## C9H6Br2Cl2N4O2 (space group P-1)
r2SCAN + SOC results
valence spin splitting: 0.00 meV
valence spin splitting coefficient α: 0.00 eV Å
conduction spin splitting: 0.00 meV
conduction spin splitting coefficient α: 0.00 eV Å

## Ca2 Cl1 Fe1 O3 (space group P4/nmm)
r2SCAN+U results
bulk over shear modulus: 1.54
longitudinal sound speed: 6.00 km/s
transverse sound speed: 3.54 km/s
mean sound speed: 3.92 km/s
Debye temperature: 479 K
minimum lattice thermal conductivity: 1.2 W/(m K)